Relaxed structures from a DFT study of Rh at the (10-12)[1-210] symmetric tilt grain boundary in hcp Ru

They can include metastable forms and reference structures, such as a clean host or a free molecule. Learned potentials proposed many of the starting structures, and made any amorphous part.

A periodic cell (RhRu95), relaxed in r2SCAN:
96
Lattice="10.8164 0 0 -5.4082 9.3673 0 0 0 12.787" pbc="T T T"
Ru 2.702 1.549 1.079
Ru 8.101 1.55 1.079
Rh -0.007 1.553 1.079
Ru 5.401 1.552 1.079
Ru -1.359 3.899 1.079
Ru 1.345 3.9 1.079
Ru 4.05 3.894 1.079
Ru 6.752 3.895 1.079
Ru -2.711 6.236 1.079
Ru -0.007 6.236 1.079
Ru 2.697 6.236 1.079
Ru 5.401 6.235 1.079
Ru -4.058 8.575 1.079
Ru -1.359 8.577 1.079
Ru 1.345 8.577 1.079
Ru 4.044 8.575 1.079
Ru 1.347 0.771 3.222
Ru 4.05 0.772 3.21
Ru 6.751 0.772 3.211
Ru 9.454 0.771 3.222
Ru -0.008 3.117 3.222
Ru 2.697 3.114 3.209
Ru 5.4 3.114 3.211
Ru 8.104 3.114 3.209
Ru -1.361 5.457 3.211
Ru 1.345 5.457 3.21
Ru 4.049 5.455 3.211
Ru 6.752 5.456 3.211
Ru -2.712 7.796 3.21
Ru -0.008 7.798 3.211
Ru 2.696 7.796 3.211
Ru 5.4 7.797 3.209
Ru -0.007 1.552 5.345
Ru 2.697 1.551 5.34
Ru 5.401 1.552 5.341
Ru 8.105 1.551 5.341
Ru -1.359 3.895 5.34
Ru 1.344 3.895 5.341
Ru 4.048 3.894 5.342
Ru 6.754 3.893 5.342
Ru -2.712 6.236 5.342
Ru -0.007 6.235 5.341
Ru 2.697 6.236 5.342
Ru 5.401 6.237 5.342
Ru -4.062 8.578 5.34
Ru -1.359 8.578 5.341
Ru 1.345 8.577 5.341
Ru 4.048 8.578 5.34
Ru 1.345 0.772 7.472
Ru 4.048 0.772 7.472
Ru 6.753 0.772 7.473
Ru 9.456 0.772 7.473
Ru -0.008 3.114 7.473
Ru 2.697 3.114 7.472
Ru 5.401 3.115 7.473
Ru 8.104 3.114 7.473
Ru -1.36 5.455 7.473
Ru 1.344 5.455 7.472
Ru 4.048 5.456 7.473
Ru 6.752 5.456 7.473
Ru -2.712 7.798 7.473
Ru -0.008 7.797 7.473
Ru 2.697 7.798 7.473
Ru 5.401 7.797 7.473
Ru -0.007 1.552 9.601
Ru 2.697 1.551 9.605
Ru 5.401 1.552 9.604
Ru 8.105 1.551 9.605
Ru -1.358 3.895 9.605
Ru 1.344 3.894 9.605
Ru 4.048 3.894 9.604
Ru 6.754 3.894 9.604
Ru -2.712 6.235 9.604
Ru -0.007 6.235 9.605
Ru 2.697 6.236 9.604
Ru 5.401 6.237 9.604
Ru -4.062 8.578 9.605
Ru -1.359 8.577 9.604
Ru 1.345 8.577 9.604
Ru 4.048 8.578 9.605
Ru 1.347 0.771 11.723
Ru 4.05 0.772 11.734
Ru 6.752 0.772 11.734
Ru 9.455 0.771 11.723
Ru -0.008 3.117 11.724
Ru 2.697 3.114 11.736
Ru 5.4 3.114 11.734
Ru 8.104 3.115 11.736
Ru -1.361 5.457 11.735
Ru 1.345 5.457 11.735
Ru 4.049 5.455 11.734
Ru 6.752 5.456 11.734
Ru -2.711 7.796 11.735
Ru -0.007 7.798 11.734
Ru 2.696 7.796 11.735
Ru 5.401 7.797 11.736

A periodic cell (RhRu96), relaxed in r2SCAN:
97
Lattice="10.8164 0 0 -5.4082 9.3673 0 0 0 12.787" pbc="T T T"
Ru 0.056 1.441 1.076
Ru 2.707 1.441 1.077
Ru 5.443 1.429 1.101
Ru 8.137 1.429 1.101
Ru -1.3 3.783 1.089
Ru 1.383 3.769 1.093
Ru 4.064 3.785 1.089
Ru 6.791 3.788 1.055
Ru -2.677 6.115 1.087
Ru 0.035 6.101 1.102
Ru 2.729 6.102 1.102
Ru 5.44 6.114 1.087
Ru -4.026 8.447 1.084
Ru -1.327 8.414 1.068
Ru 4.092 8.416 1.07
Ru 1.382 8.461 1.111
Ru 3.998 0.571 3.083
Ru 9.579 0.577 3.087
Ru 5.448 3.102 3.128
Ru 8.133 3.097 3.131
Ru 1.382 0.646 3.195
Ru 6.79 0.668 3.247
Ru 0.041 2.994 3.227
Ru 2.724 2.993 3.229
Ru 1.382 5.331 3.238
Ru 6.79 5.332 3.201
Ru -1.317 5.359 3.211
Ru 4.08 5.36 3.21
Ru -2.672 7.672 3.219
Ru 0.02 7.681 3.214
Ru 2.743 7.681 3.216
Ru 5.437 7.672 3.217
Ru 4.921 1.62 5.013
Ru 8.642 1.613 5.025
Ru 1.381 8.307 5.295
Ru 0.149 1.38 5.414
Ru 2.608 1.376 5.42
Ru 1.381 3.789 5.366
Ru 6.79 3.827 5.353
Ru -1.301 3.876 5.359
Ru 4.064 3.883 5.362
Ru -2.677 6.105 5.364
Ru 0.022 6.137 5.362
Ru 2.742 6.138 5.361
Ru 5.439 6.104 5.363
Ru -4.027 8.472 5.368
Ru -1.314 8.469 5.365
Ru 4.079 8.47 5.365
Ru 6.777 1.236 6.063
Ru 1.38 0.628 7.547
Ru 4.093 0.66 7.507
Ru 9.486 0.662 7.508
Ru 0.021 2.991 7.497
Ru 2.739 2.991 7.497
Ru 5.419 3.02 7.523
Ru 8.159 3.017 7.518
Ru -1.317 5.327 7.504
Ru 1.381 5.341 7.496
Ru 4.079 5.328 7.505
Ru 6.789 5.338 7.51
Ru 0.03 7.646 7.507
Ru 2.732 7.646 7.509
Ru -2.665 7.672 7.497
Ru 5.426 7.672 7.497
Rh 6.791 0.481 8.105
Ru 0.025 1.418 9.634
Ru 2.737 1.418 9.634
Ru -1.327 3.763 9.637
Ru 1.381 3.762 9.608
Ru 4.089 3.764 9.638
Ru 6.79 3.761 9.63
Ru -2.671 6.107 9.621
Ru 0.012 6.087 9.64
Ru 2.75 6.086 9.641
Ru 5.435 6.107 9.621
Ru -4.026 8.434 9.616
Ru -1.32 8.449 9.631
Ru 4.082 8.448 9.631
Ru 5.332 1.481 9.757
Ru 8.248 1.481 9.758
Ru 1.382 8.23 9.816
Ru 1.382 0.635 11.742
Ru 0.036 2.99 11.744
Ru 2.727 2.99 11.744
Ru 4.062 0.632 11.783
Ru 6.789 0.633 11.761
Ru 9.517 0.632 11.784
Ru 5.433 3.006 11.785
Ru 8.147 3.006 11.786
Ru -1.325 5.324 11.756
Ru 1.382 5.315 11.758
Ru 4.089 5.324 11.754
Ru 6.789 5.335 11.752
Ru -0.001 7.641 11.801
Ru 2.764 7.641 11.802
Ru -2.678 7.666 11.753
Ru 5.441 7.665 11.754

A periodic cell (RhRu127), relaxed in r2SCAN with the first 24 atoms held:
128
Lattice="5.4082 6.3328 0 -5.4082 6.3328 0 0 0 25.3881" pbc="T T T"
Ru 0 1.257 0
Ru -2.704 3.847 0
Ru 0 3.847 0
Ru 2.704 3.847 0
Ru -2.704 7.59 0
Ru 0 7.59 0
Ru 2.704 7.59 0
Ru 0 10.18 0
Ru -4.056 5.699 1.309
Ru -1.352 5.699 1.309
Ru 1.352 5.699 1.309
Ru 4.056 5.699 1.309
Ru -1.352 2.967 1.952
Ru 1.352 2.968 1.952
Ru -1.352 9.3 1.952
Ru 1.352 9.3 1.952
Ru -1.352 2.967 23.436
Ru 1.352 2.968 23.436
Ru -1.352 9.3 23.436
Ru 1.352 9.3 23.436
Ru -4.056 5.699 24.079
Ru -1.352 5.699 24.079
Ru 1.352 5.699 24.079
Ru 4.056 5.699 24.079
Ru 0 0.971 2.92
Ru -2.704 7.303 2.921
Ru 0 7.304 2.92
Ru 2.704 7.304 2.919
Ru -2.704 4.724 3.443
Ru 0 4.724 3.443
Ru 2.705 4.723 3.444
Ru 0 11.056 3.443
Ru -1.353 2.733 4.529
Ru 1.351 2.733 4.531
Ru -1.352 9.065 4.531
Ru 1.352 9.066 4.529
Ru -4.056 6.476 5.024
Ru -1.351 6.476 5.024
Ru 1.353 6.475 5.024
Ru 4.057 6.475 5.024
Ru -2.703 4.461 6.075
Ru 0 4.462 6.074
Ru 2.705 4.461 6.075
Ru 0.001 10.795 6.074
Ru 0.001 1.862 6.619
Ru -2.703 8.195 6.618
Ru 0.001 8.195 6.619
Ru 2.705 8.196 6.617
Ru -4.056 6.183 7.668
Ru -1.351 6.182 7.668
Ru 1.354 6.183 7.667
Ru 4.056 6.183 7.667
Ru -1.35 3.593 8.162
Ru 1.354 3.593 8.161
Ru -1.35 9.926 8.161
Ru 1.353 9.926 8.162
Ru -2.703 7.932 9.249
Ru 2.705 7.934 9.246
Ru 0.003 1.602 9.253
Ru -0.001 7.934 9.253
Ru -2.703 5.351 9.775
Ru 0.003 5.353 9.775
Ru 2.705 5.359 9.764
Ru -0.001 11.686 9.775
Ru -1.351 3.358 10.741
Ru 1.355 3.354 10.739
Ru -1.354 9.687 10.739
Ru 1.351 9.691 10.741
Ru -4.054 6.959 11.384
Ru -1.349 6.959 11.384
Ru 1.351 6.973 11.376
Ru 4.062 6.973 11.377
Ru 0.004 2.483 12.695
Rh 2.707 5.048 12.691
Ru -2.701 5.071 12.693
Ru -0.006 5.071 12.693
Ru -2.701 8.798 12.694
Ru 0.001 8.816 12.695
Ru 2.707 8.815 12.694
Ru 0.012 11.404 12.693
Ru -4.055 6.959 14.003
Ru -1.35 6.958 14.003
Ru 1.35 6.972 14.011
Ru 4.061 6.972 14.011
Ru -1.35 3.36 14.647
Ru 1.357 3.356 14.649
Ru -1.353 9.689 14.649
Ru 1.353 9.693 14.647
Ru -2.703 5.352 15.615
Ru 0.003 5.354 15.615
Ru 2.706 5.36 15.626
Ru 0 11.687 15.615
Ru 0.003 1.603 16.133
Ru -2.703 7.933 16.137
Ru -0.001 7.935 16.133
Ru 2.705 7.935 16.14
Ru -1.351 3.593 17.226
Ru 1.352 3.594 17.227
Ru -1.351 9.926 17.227
Ru 1.352 9.926 17.226
Ru -4.056 6.185 17.72
Ru -1.351 6.185 17.72
Ru 1.354 6.186 17.721
Ru 4.056 6.185 17.722
Ru 0.001 1.862 18.77
Ru -2.703 8.195 18.771
Ru 0.001 8.195 18.77
Ru 2.705 8.196 18.772
Ru -2.704 4.462 19.311
Ru 0 4.463 19.312
Ru 2.705 4.462 19.312
Ru 0.001 10.796 19.312
Ru -4.056 6.475 20.364
Ru -1.351 6.475 20.364
Ru 1.353 6.474 20.364
Ru 4.057 6.474 20.364
Ru -1.351 2.734 20.858
Ru 1.353 2.733 20.857
Ru -1.351 9.066 20.857
Ru 1.353 9.067 20.858
Ru -2.704 4.724 21.945
Ru 0.001 4.724 21.946
Ru 2.705 4.723 21.945
Ru 0.001 11.057 21.946
Ru 0 0.971 22.467
Ru -2.704 7.304 22.465
Ru 0 7.304 22.467
Ru 2.704 7.304 22.467

A periodic cell (RhRu127), relaxed in r2SCAN with the first 24 atoms held:
128
Lattice="5.4082 6.3328 0 -5.4082 6.3328 0 0 0 25.3881" pbc="T T T"
Ru 0 1.257 0
Ru -2.704 3.847 0
Ru 0 3.847 0
Ru 2.704 3.847 0
Ru -2.704 7.59 0
Ru 0 7.59 0
Ru 2.704 7.59 0
Ru 0 10.18 0
Ru -4.056 5.699 1.309
Ru -1.352 5.699 1.309
Ru 1.352 5.699 1.309
Ru 4.056 5.699 1.309
Ru -1.352 2.967 1.952
Ru 1.352 2.968 1.952
Ru -1.352 9.3 1.952
Ru 1.352 9.3 1.952
Ru -1.352 2.967 23.436
Ru 1.352 2.968 23.436
Ru -1.352 9.3 23.436
Ru 1.352 9.3 23.436
Ru -4.056 5.699 24.079
Ru -1.352 5.699 24.079
Ru 1.352 5.699 24.079
Ru 4.056 5.699 24.079
Ru 0 0.971 2.92
Ru -2.704 7.305 2.918
Ru 0.001 7.304 2.92
Ru 2.704 7.303 2.921
Ru -2.704 4.723 3.445
Ru 0 4.724 3.443
Ru 2.705 4.724 3.446
Ru 0.001 11.056 3.443
Ru -1.351 2.733 4.531
Ru 1.352 2.733 4.53
Ru -1.352 9.066 4.53
Ru 1.351 9.065 4.531
Ru -4.055 6.476 5.024
Ru -1.352 6.476 5.024
Ru 1.352 6.473 5.023
Ru 4.058 6.473 5.023
Ru -2.703 4.461 6.076
Ru 0 4.461 6.075
Ru 2.705 4.461 6.076
Ru 0.002 10.794 6.075
Ru 0.004 1.864 6.62
Ru -2.703 8.196 6.618
Ru -0.002 8.197 6.62
Ru 2.705 8.195 6.617
Ru -4.053 6.183 7.669
Ru -1.352 6.183 7.669
Ru 1.349 6.193 7.657
Ru 4.062 6.193 7.658
Ru -1.35 3.594 8.165
Ru 1.348 3.592 8.162
Ru -1.343 9.924 8.162
Ru 1.355 9.926 8.165
Ru -2.702 7.934 9.249
Ru 2.706 7.939 9.24
Ru 0.001 1.597 9.251
Ru 0.002 7.929 9.251
Ru -0.001 5.349 9.775
Rh 2.706 5.346 9.772
Ru -2.703 5.353 9.774
Ru 0.004 11.681 9.775
Ru 1.346 3.347 10.749
Ru -1.353 3.357 10.746
Ru -1.344 9.68 10.749
Ru 1.356 9.69 10.745
Ru -4.052 6.963 11.383
Ru -1.35 6.964 11.382
Ru 1.355 6.965 11.389
Ru 4.059 6.964 11.389
Ru 0 2.473 12.695
Ru -2.7 5.066 12.689
Ru 0.006 5.064 12.688
Ru 2.708 5.069 12.73
Ru -2.701 8.812 12.701
Ru 0.007 8.806 12.695
Ru 2.707 8.809 12.697
Ru 0.002 11.397 12.688
Ru -4.053 6.955 14.004
Ru -1.35 6.955 14.005
Ru 1.352 6.958 14.007
Ru 4.061 6.958 14.007
Ru -1.35 3.358 14.648
Ru 1.352 3.357 14.649
Ru -1.348 9.689 14.649
Ru 1.354 9.691 14.648
Ru 2.706 5.349 15.611
Ru -2.702 5.354 15.618
Ru 0.001 5.353 15.618
Ru 0.002 11.686 15.618
Ru 0.001 1.6 16.138
Ru -2.702 7.933 16.138
Ru 0.002 7.932 16.138
Ru 2.706 7.934 16.139
Ru -1.351 3.592 17.227
Ru 1.353 3.591 17.226
Ru -1.351 9.924 17.226
Ru 1.353 9.925 17.227
Ru -4.055 6.184 17.721
Ru -1.351 6.184 17.721
Ru 1.354 6.183 17.72
Ru 4.057 6.183 17.72
Ru 0.002 1.862 18.772
Ru -2.703 8.195 18.772
Ru 0.001 8.195 18.772
Ru 2.706 8.194 18.771
Ru -2.704 4.462 19.313
Ru 0.001 4.462 19.312
Ru 2.705 4.463 19.312
Ru 0 10.794 19.312
Ru -4.056 6.473 20.364
Ru -1.351 6.473 20.364
Ru 1.353 6.473 20.364
Ru 4.057 6.473 20.364
Ru -1.351 2.732 20.857
Ru 1.353 2.733 20.858
Ru -1.351 9.065 20.858
Ru 1.353 9.065 20.857
Ru -2.703 4.723 21.945
Ru 0.001 4.723 21.946
Ru 2.705 4.724 21.945
Ru 0.001 11.056 21.946
Ru 0.001 0.972 22.467
Ru -2.704 7.304 22.467
Ru 0 7.304 22.467
Ru 2.704 7.304 22.467

A periodic cell (RhRu127), relaxed in r2SCAN with the first 24 atoms held:
128
Lattice="5.4082 6.3328 0 -5.4082 6.3328 0 0 0 25.3881" pbc="T T T"
Ru 0 1.257 0
Ru -2.704 3.847 0
Ru 0 3.847 0
Ru 2.704 3.847 0
Ru -2.704 7.59 0
Ru 0 7.59 0
Ru 2.704 7.59 0
Ru 0 10.18 0
Ru -4.056 5.699 1.309
Ru -1.352 5.699 1.309
Ru 1.352 5.699 1.309
Ru 4.056 5.699 1.309
Ru -1.352 2.967 1.952
Ru 1.352 2.968 1.952
Ru -1.352 9.3 1.952
Ru 1.352 9.3 1.952
Ru -1.352 2.967 23.436
Ru 1.352 2.968 23.436
Ru -1.352 9.3 23.436
Ru 1.352 9.3 23.436
Ru -4.056 5.699 24.079
Ru -1.352 5.699 24.079
Ru 1.352 5.699 24.079
Ru 4.056 5.699 24.079
Ru 0 0.972 2.919
Ru -2.704 7.305 2.919
Ru 0 7.305 2.919
Ru 2.704 7.305 2.919
Ru -2.704 4.724 3.443
Ru 0 4.725 3.443
Ru 2.705 4.725 3.443
Ru 0 11.058 3.443
Ru -1.352 2.734 4.531
Ru 1.352 2.734 4.532
Ru -1.352 9.067 4.531
Ru 1.352 9.067 4.532
Ru -4.056 6.477 5.023
Ru -1.351 6.477 5.026
Ru 1.353 6.477 5.023
Ru 4.057 6.477 5.024
Ru -2.703 4.464 6.075
Ru 0.001 4.464 6.075
Ru 2.704 4.463 6.075
Ru 0.002 10.795 6.075
Ru 0.001 1.864 6.619
Ru -2.703 8.194 6.618
Ru 0.002 8.195 6.618
Ru 2.706 8.197 6.619
Ru -4.056 6.184 7.668
Ru -1.351 6.184 7.668
Ru 1.355 6.184 7.668
Ru 4.058 6.184 7.669
Ru -1.35 3.592 8.163
Ru 1.351 3.596 8.168
Ru -1.35 9.929 8.162
Ru 1.357 9.929 8.168
Ru -2.704 7.942 9.243
Ru 0.004 7.942 9.243
Ru 0 1.602 9.252
Ru 2.707 7.935 9.253
Ru -2.71 5.353 9.763
Ru 0.01 5.353 9.763
Ru 2.706 5.354 9.773
Ru 0.002 11.686 9.773
Ru -1.351 3.369 10.742
Ru 1.352 3.359 10.747
Ru -1.351 9.698 10.738
Ru 1.354 9.691 10.747
Ru -4.058 6.951 11.385
Rh -1.349 6.952 11.38
Ru 1.36 6.951 11.385
Ru 4.059 6.953 11.389
Ru -0.002 2.468 12.693
Ru -2.701 5.043 12.722
Ru 0.004 5.043 12.722
Ru 2.707 5.063 12.696
Ru -2.697 8.808 12.694
Ru -0.001 8.808 12.694
Ru 2.713 8.801 12.693
Ru 0.005 11.396 12.697
Ru -4.054 6.957 14.005
Ru -1.35 6.972 14.023
Ru 1.355 6.957 14.005
Ru 4.058 6.956 14.008
Ru -1.35 3.352 14.646
Ru 1.352 3.358 14.637
Ru -1.35 9.687 14.648
Ru 1.356 9.691 14.637
Ru -2.703 5.349 15.616
Ru 0.003 5.349 15.616
Ru 2.705 5.351 15.616
Ru 0.004 11.683 15.616
Ru 0.003 1.597 16.137
Ru -2.7 7.929 16.141
Ru 0 7.929 16.141
Ru 2.704 7.93 16.137
Ru -1.351 3.588 17.225
Ru 1.353 3.59 17.22
Ru -1.351 9.922 17.226
Ru 1.353 9.923 17.22
Ru -4.055 6.183 17.72
Ru -1.351 6.182 17.72
Ru 1.354 6.183 17.72
Ru 4.058 6.182 17.718
Ru 0.002 1.861 18.771
Ru -2.703 8.194 18.771
Ru 0.002 8.194 18.771
Ru 2.705 8.194 18.771
Ru -2.704 4.46 19.311
Ru 0.001 4.46 19.311
Ru 2.705 4.461 19.312
Ru 0 10.794 19.312
Ru -4.055 6.472 20.363
Ru -1.351 6.472 20.363
Ru 1.352 6.472 20.363
Ru 4.057 6.473 20.363
Ru -1.351 2.731 20.856
Ru 1.353 2.732 20.857
Ru -1.351 9.065 20.857
Ru 1.353 9.065 20.857
Ru -2.703 4.723 21.945
Ru 0.001 4.723 21.945
Ru 2.705 4.723 21.945
Ru 0.001 11.056 21.945
Ru 0 0.971 22.466
Ru -2.704 7.304 22.467
Ru 0 7.304 22.466
Ru 2.705 7.304 22.466

A periodic cell (RhRu127), relaxed in r2SCAN with the first 24 atoms held:
128
Lattice="5.4082 6.3328 0 -5.4082 6.3328 0 0 0 25.3881" pbc="T T T"
Ru 0 1.257 0
Ru -2.704 3.847 0
Ru 0 3.847 0
Ru 2.704 3.847 0
Ru -2.704 7.59 0
Ru 0 7.59 0
Ru 2.704 7.59 0
Ru 0 10.18 0
Ru -4.056 5.699 1.309
Ru -1.352 5.699 1.309
Ru 1.352 5.699 1.309
Ru 4.056 5.699 1.309
Ru -1.352 2.967 1.952
Ru 1.352 2.968 1.952
Ru -1.352 9.3 1.952
Ru 1.352 9.3 1.952
Ru -1.352 2.967 23.436
Ru 1.352 2.968 23.436
Ru -1.352 9.3 23.436
Ru 1.352 9.3 23.436
Ru -4.056 5.699 24.079
Ru -1.352 5.699 24.079
Ru 1.352 5.699 24.079
Ru 4.056 5.699 24.079
Ru 0 0.973 2.918
Ru -2.704 7.305 2.919
Ru 0.001 7.305 2.919
Ru 2.705 7.306 2.918
Ru -2.704 4.726 3.443
Ru 0.001 4.726 3.443
Ru 2.705 4.725 3.443
Ru 0.001 11.058 3.443
Ru -1.352 2.735 4.53
Ru 1.352 2.735 4.53
Ru -1.352 9.067 4.531
Ru 1.352 9.068 4.53
Ru -4.055 6.476 5.027
Ru -1.351 6.476 5.023
Ru 1.353 6.476 5.027
Ru 4.057 6.477 5.024
Ru -2.703 4.464 6.074
Ru 0.002 4.464 6.074
Ru 2.707 4.461 6.072
Ru -0.001 10.794 6.072
Ru 0.001 1.866 6.617
Ru -2.703 8.197 6.617
Ru 0.002 8.197 6.617
Ru 2.706 8.199 6.617
Ru -4.048 6.191 7.674
Ru -1.35 6.183 7.669
Ru 1.348 6.191 7.674
Ru 4.058 6.186 7.665
Ru -1.35 3.594 8.162
Ru 1.355 3.596 8.165
Ru -1.349 9.933 8.151
Ru 1.354 9.929 8.165
Ru -2.703 7.929 9.244
Ru 0.003 7.929 9.244
Ru 0.003 1.604 9.252
Ru 2.706 7.937 9.252
Ru -2.697 5.353 9.775
Ru -0.003 5.353 9.775
Ru 2.703 5.368 9.755
Ru 0.005 11.701 9.755
Ru -1.35 3.355 10.741
Ru 1.353 3.365 10.745
Rh -1.35 9.705 10.744
Ru 1.354 9.697 10.745
Ru 4.06 6.949 11.388
Ru -4.054 6.95 11.386
Ru -1.349 6.956 11.399
Ru 1.357 6.951 11.386
Ru 0.004 2.474 12.692
Ru -2.7 5.062 12.691
Ru 0.003 5.062 12.691
Ru 2.704 5.065 12.718
Ru -2.712 8.805 12.697
Ru 0.015 8.805 12.697
Ru 2.708 8.806 12.692
Ru 0.008 11.397 12.717
Ru -4.052 6.956 14.001
Ru -1.349 6.955 14.011
Ru 1.353 6.956 14.001
Ru 4.059 6.961 14.008
Ru -1.35 3.352 14.646
Ru 1.354 3.35 14.649
Ru -1.349 9.681 14.645
Ru 1.355 9.683 14.649
Ru -2.702 5.348 15.617
Ru 0.003 5.348 15.617
Ru 2.707 5.346 15.615
Ru 0.002 11.678 15.615
Ru 0.002 1.596 16.139
Ru -2.702 7.93 16.139
Ru 0.002 7.93 16.139
Ru 2.706 7.929 16.139
Ru -1.351 3.589 17.226
Ru 1.353 3.588 17.226
Ru -1.35 9.922 17.225
Ru 1.354 9.921 17.226
Ru -4.055 6.181 17.72
Ru -1.35 6.18 17.719
Ru 1.354 6.181 17.72
Ru 4.058 6.181 17.719
Ru 0.002 1.86 18.772
Ru -2.702 8.192 18.772
Ru 0.002 8.192 18.772
Ru 2.706 8.192 18.772
Ru -2.703 4.459 19.312
Ru 0.001 4.459 19.312
Ru 2.705 4.459 19.312
Ru 0.001 10.792 19.312
Ru -4.055 6.471 20.363
Ru -1.351 6.471 20.363
Ru 1.353 6.471 20.363
Ru 4.057 6.471 20.363
Ru -1.351 2.731 20.858
Ru 1.354 2.731 20.857
Ru -1.351 9.064 20.858
Ru 1.353 9.064 20.857
Ru -2.703 4.722 21.945
Ru 0.001 4.722 21.945
Ru 2.705 4.723 21.945
Ru 0.001 11.055 21.945
Ru 0.001 0.971 22.466
Ru -2.704 7.304 22.467
Ru 0 7.304 22.467
Ru 2.704 7.304 22.466

A periodic cell (RhRu127), relaxed in r2SCAN with the first 24 atoms held:
128
Lattice="5.4082 6.3328 0 -5.4082 6.3328 0 0 0 25.3881" pbc="T T T"
Ru 0 1.257 0
Ru -2.704 3.847 0
Ru 0 3.847 0
Ru 2.704 3.847 0
Ru -2.704 7.59 0
Ru 0 7.59 0
Ru 2.704 7.59 0
Ru 0 10.18 0
Ru -4.056 5.699 1.309
Ru -1.352 5.699 1.309
Ru 1.352 5.699 1.309
Ru 4.056 5.699 1.309
Ru -1.352 2.967 1.952
Ru 1.352 2.968 1.952
Ru -1.352 9.3 1.952
Ru 1.352 9.3 1.952
Ru -1.352 2.967 23.436
Ru 1.352 2.968 23.436
Ru -1.352 9.3 23.436
Ru 1.352 9.3 23.436
Ru -4.056 5.699 24.079
Ru -1.352 5.699 24.079
Ru 1.352 5.699 24.079
Ru 4.056 5.699 24.079
Ru 0 0.972 2.919
Ru -2.704 7.304 2.921
Ru 0.001 7.305 2.918
Ru 2.705 7.304 2.92
Ru -2.704 4.723 3.443
Ru 0 4.723 3.447
Ru 2.705 4.724 3.444
Ru 0.001 11.056 3.447
Ru -1.352 2.733 4.531
Ru 1.354 2.732 4.529
Ru -1.354 9.065 4.529
Ru 1.352 9.066 4.531
Ru -4.056 6.475 5.024
Ru -1.351 6.475 5.024
Ru 1.352 6.478 5.024
Ru 4.058 6.478 5.024
Ru -2.703 4.462 6.075
Ru -0.003 4.467 6.08
Ru 2.705 4.464 6.074
Ru 0.005 10.8 6.08
Ru 0.002 1.863 6.621
Ru -2.703 8.206 6.606
Ru 0 8.196 6.62
Ru 2.705 8.196 6.618
Ru -4.053 6.178 7.667
Ru -1.353 6.178 7.668
Ru 1.353 6.183 7.67
Ru 4.058 6.183 7.67
Ru -1.351 3.591 8.164
Ru 1.354 3.602 8.156
Ru -1.349 9.935 8.156
Ru 1.356 9.924 8.163
Ru -0.002 1.605 9.253
Rh -2.703 7.929 9.253
Ru 0.005 7.938 9.252
Ru 2.706 7.934 9.251
Ru -2.703 5.343 9.788
Ru 0.001 5.358 9.775
Ru 2.706 5.353 9.774
Ru 0.003 11.691 9.774
Ru -1.35 3.357 10.743
Ru 1.346 3.367 10.743
Ru -1.344 9.7 10.743
Ru 1.352 9.689 10.743
Ru -4.055 6.944 11.399
Ru -1.347 6.944 11.399
Ru 1.356 6.958 11.386
Ru 4.058 6.958 11.386
Ru 0.005 2.474 12.694
Ru -2.7 5.06 12.706
Ru 0.007 5.062 12.685
Ru 2.708 5.065 12.7
Ru -2.701 8.809 12.687
Ru 0.002 8.806 12.694
Ru 2.707 8.807 12.695
Ru 0 11.395 12.685
Ru -4.055 6.956 14.008
Ru -1.349 6.956 14.008
Ru 1.354 6.956 14.005
Ru 4.059 6.956 14.005
Ru -1.35 3.354 14.646
Ru 1.356 3.353 14.645
Ru -1.352 9.686 14.645
Ru 1.354 9.687 14.646
Ru 0.003 5.35 15.616
Ru -2.702 5.35 15.616
Ru 2.706 5.35 15.616
Ru 0.001 11.682 15.616
Ru 0.002 1.598 16.137
Ru -2.702 7.93 16.136
Ru 0.001 7.931 16.137
Ru 2.706 7.932 16.137
Ru -1.351 3.59 17.226
Ru 1.353 3.59 17.226
Ru -1.351 9.923 17.226
Ru 1.353 9.922 17.226
Ru -4.055 6.182 17.72
Ru -1.35 6.182 17.72
Ru 1.354 6.182 17.72
Ru 4.058 6.182 17.72
Ru 0.002 1.861 18.771
Ru -2.703 8.193 18.77
Ru 0.001 8.193 18.771
Ru 2.706 8.193 18.77
Ru -2.703 4.461 19.311
Ru 0.001 4.46 19.311
Ru 2.705 4.461 19.311
Ru 0.001 10.793 19.311
Ru -4.055 6.472 20.363
Ru -1.351 6.472 20.363
Ru 1.353 6.472 20.363
Ru 4.057 6.472 20.363
Ru -1.351 2.732 20.857
Ru 1.353 2.732 20.857
Ru -1.351 9.065 20.857
Ru 1.353 9.065 20.857
Ru -2.703 4.723 21.946
Ru 0.001 4.723 21.945
Ru 2.705 4.723 21.945
Ru 0.001 11.056 21.945
Ru 0.001 0.971 22.466
Ru -2.704 7.304 22.466
Ru 0.001 7.304 22.466
Ru 2.704 7.304 22.466
